Calculated properties

When Fe3ZnC (R-3m, No. 166) is calculated with r2SCAN, the theoretical density is 7.18 g/cm^3, the energy relative to the most stable decomposition products is 97 meV atom⁻¹, the cohesive energy of the solid is 4.53 eV per atom and the Fermi-level density of states is 0.34 per eV per atom.
We ran r2SCAN+rVV10 on BaIrAs (P63/mmc) and found that its theoretical density is 8.95 g/cm^3, its energy relative to the most stable decomposition products is 161 meV atom⁻¹, its cohesive energy of the solid is 5.05 eV per atom and its Fermi-level density of states is 0.84 per eV per atom.
We ran r2SCAN on NaCl-type ytterbium monosulfide and found that its theoretical density is 7.97 g/cm^3, its energy relative to the most stable decomposition products is -503 meV atom⁻¹, its cohesive energy of the solid is 4.96 eV per atom and its Fermi-level density of states is 0.54 per eV per atom. Experiment gives it a density of 7.38 g/cm³ and a cohesive energy of 199.4 kcal/mol (mass spectrometry).
We ran r2SCAN on Zn3(BO3)2 (C2/c) and found that its theoretical density is 4.44 g/cm^3, its energy relative to the most stable decomposition products is 65 meV atom⁻¹ and its cohesive energy of the solid is 5.12 eV per atom.
We ran r2SCAN on lithium chloride (P6_3/mmc, No. 194) and found that its theoretical density is 2.11 g/cm^3, its energy relative to the most stable decomposition products is 9 meV atom⁻¹ and its cohesive energy of the solid is 3.50 eV per atom. In the lab, LiCl (NaCl type, Fm-3m) shows a cohesive energy of 3.58 eV per atom. In the lab, LiCl (cubic, Fm-3m) shows a density of 2.07 g/cm³ (298 K).
We ran r2SCAN on MgTiB4 (Immm) and found that its theoretical density is 3.56 g/cm^3, its energy relative to the most stable decomposition products is 74 meV atom⁻¹, its cohesive energy of the solid is 5.77 eV per atom and its Fermi-level density of states is 0.24 per eV per atom.
We ran r2SCAN on Li4Be2GeSi (P-6m2, No. 187) and found that its theoretical density is 2.16 g/cm^3, its energy relative to the most stable decomposition products is 0 meV atom⁻¹, its cohesive energy of the solid is 3.07 eV per atom and its Fermi-level density of states is 0.09 per eV per atom.
We ran r2SCAN on La3CdO (Pm-3m, No. 221) and found that its theoretical density is 6.89 g/cm^3, its energy relative to the most stable decomposition products is -41 meV atom⁻¹, its cohesive energy of the solid is 4.56 eV per atom and its Fermi-level density of states is 0.67 per eV per atom.
When LuZrF7 (P2_1, No. 4) is calculated with r2SCAN, the theoretical density is 4.92 g/cm^3, the energy relative to the most stable decomposition products is 18 meV atom⁻¹ and the cohesive energy of the solid is 5.98 eV per atom.
When ThSb2N (I4/mmm, No. 139) is calculated with r2SCAN+rVV10, the theoretical density is 7.49 g/cm^3, the energy relative to the most stable decomposition products is 104 meV atom⁻¹, the cohesive energy of the solid is 5.20 eV per atom and the Fermi-level density of states is 0.21 per eV per atom.
We ran r2SCAN+rVV10 on cesium iodate (I-43m, No. 217) and found that its theoretical density is 5.18 g/cm^3, its energy relative to the most stable decomposition products is -85 meV atom⁻¹ and its cohesive energy of the solid is 3.24 eV per atom. Measurements on CsIO3 (cubic, Pm-3m) find a density of 4.85 g/cm³.
When CsAgBr2 (P4/nmm, No. 129) is calculated with r2SCAN+rVV10, the theoretical density is 4.80 g/cm^3, the energy relative to the most stable decomposition products is -3 meV atom⁻¹ and the cohesive energy of the solid is 2.98 eV per atom.